First-principles data

According to r2SCAN+rVV10, Li2ZnBr4 (space group Pmn21) has a density ρ of 3.56 g/cm3, a decomposition energy ΔE$_d$ (compound minus competing phases) of 13 meV/atom and a cohesive energy of 2.96 eV per atom.
At the r²SCAN level, rhombohedral ordered Cr$_2$Se$_{1.5}$S$_{1.5}$ (space group R3) shows a conduction-band density of states effective mass of 5.86 m₀, a smallest principal value of the conduction-band effective mass tensor of 2.71 m₀, a largest principal value of the conduction-band effective mass tensor of 2.79 m₀, a splitting between the lowest and next conduction bands at the conduction band minimum of 0.00 eV, a hole density-of-states effective mass of 2.13 m₀ and a lowest hole effective mass in any crystal direction of 0.70 m₀.